Calculated properties

cubic KYRuH$_{6}$ (space group F-43m, cubic) by PBEsol → ν$_{H}$ 0.283, longitudinal sound speed in the polycrystalline material 5.033 km s⁻¹, transverse wave speed c$_{T}$ in a polycrystalline solid 2.768 km s⁻¹, θ$_{D}$ from elastic constants 420.0 K
Sr2ZrAlO6 (space group Fm-3m) by PBEsol → ν$_{H}$ 0.272, longitudinal sound speed in the polycrystalline material 7.287 km s⁻¹, transverse wave speed c$_{T}$ in a polycrystalline solid 4.081 km s⁻¹, θ$_{D}$ from elastic constants 585.0 K